| Crystal | Symmetry | System | Method | Remark | Result |
|---|---|---|---|---|---|
| orthorhombic IrRh | Pmmn, orthorhombic | - | DFT-PBEsol | - | density of states within about 0.2 eV of the Fermi level 1.071 states/eV per atom |
| rhombohedral SrAu2Cu | R-3m, rhombohedral | (10-10)-oriented surface, 6.4 Å thick film | DFT-r2SCAN | doubtful | density of states within about 0.2 eV of the Fermi level 0.359 states/eV per atom |
| triclinic ScAu8Ga2 | P-1, triclinic | (0 0 1)-oriented surface, 14.8 Å thick film | DFT-r2SCAN | - | density of states within about 0.2 eV of the Fermi level 0.323 states/eV per atom |
| orthorhombic V2Ru2Ga | Cmcm, orthorhombic | (0 1 0)-oriented surface, 10.6 Å thick film | DFT (LDA) | - | density of states within about 0.2 eV of the Fermi level 1.092 states/eV per atom |
| tetragonal Cu2InFeSe4 | I-42m, tetragonal | (1 0 0)-oriented surface, 11.3 Å thick film | DFT-r2SCAN | - | density of states within about 0.2 eV of the Fermi level 0.303 states/eV per atom; spin polarisation near the Fermi level 90.81 %; largest spin moment on one atom 3.575 μB |
| monoclinic TaSnSSe3 | Pm, monoclinic | - | r2SCAN+D3(BJ) | - | density of states within about 0.2 eV of the Fermi level 0.395 states/eV per atom |
| orthorhombic VMo | Pmmn, orthorhombic | (1 0 0)-oriented surface, 9.2 Å thick film | vdW-DF3-opt1 | - | density of states within about 0.2 eV of the Fermi level 1.058 states/eV per atom |
| tetragonal Rh4PtGa5 | P4/mmm, tetragonal | - | HSEsol | - | density of states within about 0.2 eV of the Fermi level 0.247 states/eV per atom |
| tetragonal CaRhSi | P4/nmm, tetragonal | (1 0 0)-oriented surface, 10.2 Å thick film | DFT (LDA) | - | density of states within about 0.2 eV of the Fermi level 0.611 states/eV per atom |
| ZrPd2In | - | (110) thin film, approx. thickness 9 Å, Mg instead of the outermost In | DFT-HSE06 | - | density of states within about 0.2 eV of the Fermi level 0.507 states/eV per atom |
| cubic ScHfIrPd | F-43m, cubic | (1 1 0)-oriented surface, 4.6 Å thick film | HISS+SOC | - | density of states within about 0.2 eV of the Fermi level 0.549 states/eV per atom |
| rhombohedral BaLaTe2 | R-3m, rhombohedral | (10-10)-oriented surface, 8.0 Å thick film | DFT-r2SCAN | - | density of states within about 0.2 eV of the Fermi level 0.886 states/eV per atom |
| hexagonal UAu2 | P6/mmm, hexagonal | (10-10)-oriented surface, 4.1 Å thick film | rVV10 | not the ground state | density of states within about 0.2 eV of the Fermi level 1.785 states/eV per atom; spin polarisation near the Fermi level 74.49 %; largest spin moment on one atom 2.763 μB |
| hexagonal WRh3 | P6_3/mmc, hexagonal | (10-11)-oriented surface, 9.6 Å thick film | r2SCAN+SOC | - | density of states within about 0.2 eV of the Fermi level 0.973 states/eV per atom |
| rhombohedral CaSn2Bi2 | R-3m, rhombohedral | (10-11)-oriented surface, 11.6 Å thick film | DFT-r2SCAN | - | density of states within about 0.2 eV of the Fermi level 0.417 states/eV per atom |
| V5W4Ru | - | (101) film, about 9 Å thick ({510} on the underlying cubic axes), with Nb for the outermost V | DFT (LDA) | - | density of states within about 0.2 eV of the Fermi level 0.953 states/eV per atom |
| AlB2-type TiB2 | P6/mmm | - | DFT-HSE06 | - | density of states within about 0.2 eV of the Fermi level 0.116 states/eV per atom |
| rhombohedral Ag2MoBr6 | R-3, rhombohedral | two-dimensional structure, 1L | rVV10 | - | density of states within about 0.2 eV of the Fermi level 0.664 states/eV per atom; spin polarisation near the Fermi level 96.56 %; largest spin moment on one atom 1.782 μB |
| SrMgAu | Pnma | (001) surface, 17.8 Å film | DFT (LDA) | - | density of states within about 0.2 eV of the Fermi level 0.544 states/eV per atom |
| hexagonal Zr2TiN | P6_3/mmc, hexagonal | (10-10)-oriented surface, 11.0 Å thick film | HISS | - | density of states within about 0.2 eV of the Fermi level 0.496 states/eV per atom |
| cubic MgIrRhAl | F-43m, cubic | (1 1 0)-oriented surface, 6.4 Å thick film | optB88-vdW | doubtful | density of states within about 0.2 eV of the Fermi level 0.681 states/eV per atom |
| orthorhombic ScZrZn2 | Cmcm, orthorhombic | (0 1 0)-oriented surface, 14.0 Å thick film | DFT-r2SCAN | - | density of states within about 0.2 eV of the Fermi level 0.836 states/eV per atom |
| monoclinic Ti3VC2N2 | C2/m, monoclinic | - | DFT-PBEsol | - | density of states within about 0.2 eV of the Fermi level 0.453 states/eV per atom; shear modulus (Hill average) 209.1 GPa; Young's modulus (Hill average) 507.5 GPa; Poisson's ratio (Hill average) 0.213; longitudinal speed of sound in a polycrystal 10.23 km/s; transverse speed of sound in a polycrystal 6.173 km/s |
| TiV3C2P2 | P3m1 | (11-20) surface, 6.1 Å film | DFT-r2SCAN | - | density of states within about 0.2 eV of the Fermi level 0.634 states/eV per atom |